{"compound": "Ti3Nb2Mo", "space_group": "C2/m, monoclinic", "system": "spin-orbit: if heavy", "method": "r²SCAN", "r2SCAN resistivity of a square wire of width 8 nm at room temperature, including any spin-orbit correction [uOhm cm]": 65.7}